Simulation summary

## reaction step from RuF₅* and Si(CH₃)₃* to RuF₄* and SiF(CH₃)₃* on the Ru(0001) facet
harmonic transition-state theory on optB88-vdW//rev-vdW-DF2 results
remark: the same calculation in rev-vdW-DF2 missed its lab check on barriers; a lower minimum lies just before the saddle; further bonds break past the saddle
log₁₀(k_1/s⁻¹), forward step, per site with θ = 1 for each adsorbed reactant, T = 200 °C: 8.5
log₁₀(k_1/s⁻¹), forward step, per site with θ = 1 for each adsorbed reactant, T = 300 °C: 9.3
log₁₀(k_1/s⁻¹), forward step, per site with θ = 1 for each adsorbed reactant, T = 400 °C: 9.8

## the reaction CH2CHCHCH2* → CH2CHCCH2* + H* on Mo(110)
harmonic transition-state theory on rev-vdW-DF2 results
remark: this method missed its lab check on barriers
log10 of the forward rate constant in s⁻¹ at 200 °C: 10.6
log10 of the forward rate constant in s⁻¹ at 300 °C: 11.1
log10 of the forward rate constant in s⁻¹ at 400 °C: 11.4
log10 of the reverse rate constant in s⁻¹ at 300 °C, per site at unit coverages: 5.3
base-10 logarithm of the reactive sticking coefficient at 300 °C: 0.0

## CCHCHCCHC* → CHCCHCHC* + C* on Rh(111)
harmonic transition-state theory on RPBE//rev-vdW-DF2 results
log10 of the forward rate constant in s⁻¹ at 200 °C: 1.5
log10 of the forward rate constant in s⁻¹ at 300 °C: 3.6
log10 of the forward rate constant in s⁻¹ at 400 °C: 5.1
log10 of the reverse rate constant in s⁻¹ at 300 °C, per site at unit coverages: 3.3